[DFT-HSE06] α-quartz silica [P3221, No. 154], pair made of Mg at the Si position and an interstitial H atom, charge 0, spin 1/2, about C1 symmetry, nucleus: H with 1 O at 0.97 Å, part of the defect, 2.61 Å from the atom with the most spin: smallest-magnitude principal value of the ¹H hyperfine tensor = -1.46 MHz, intermediate-magnitude principal value of the ¹H hyperfine tensor = -2.79 MHz, ¹H principal hyperfine coupling constant (largest in magnitude) = 4.43 MHz
[DFT-HSE06] monoclinic hafnium oxide [P21/c, No. 14], pair made of an interstitial H atom and the O self-interstitial, charge 0, spin 1/2, about C1 symmetry, nucleus: H with 1 O at 0.97 Å and 1 Hf at 2.52 Å, part of the defect, 2.28 Å from the atom with the most spin (remark: this charge is never the stable one): smallest-magnitude principal value of the ¹H hyperfine tensor = 9.49 MHz, intermediate-magnitude principal value of the ¹H hyperfine tensor = -22.5 MHz, ¹H principal hyperfine coupling constant (largest in magnitude) = -42.2 MHz
[DFT-HSE06] rutile germanium dioxide, pair made of N at the O position and an interstitial H atom, charge +1, spin 1/2, about Cs symmetry, nucleus: H with 1 O at 0.99 Å, part of the defect, 2.85 Å from the atom with the most spin: smallest-magnitude principal value of the ¹H hyperfine tensor = -1.86 MHz, intermediate-magnitude principal value of the ¹H hyperfine tensor = -2.20 MHz, ¹H principal hyperfine coupling constant (largest in magnitude) = 6.85 MHz
[DFT-HSE06] beta-silicon nitride [P63/m, No. 176], pair made of Ti at the Si position and an interstitial H atom, charge 0, spin 1/2, about Cs symmetry, nucleus: H with 1 N at 1.03 Å and 1 Ti at 2.32 Å, part of the defect, 2.32 Å from the atom with the most spin: smallest-magnitude principal value of the ¹H hyperfine tensor = -0.33 MHz, intermediate-magnitude principal value of the ¹H hyperfine tensor = -2.52 MHz, ¹H principal hyperfine coupling constant (largest in magnitude) = 16.6 MHz